Calculated properties

- rhombohedral indium(III) telluride(0001) surface in R-3c, #167, slab thickness = 13.3 Å: r2SCAN DOS within ~0.2 eV of E_F 0.367 states/eV per atom
- Ti3Mo2, (0001) film, roughly 9 Å in thickness, a {111} face of the cubic parent, outermost titanium substituted with vanadium: MS0 (remark: doubtful) WF 4.3 eV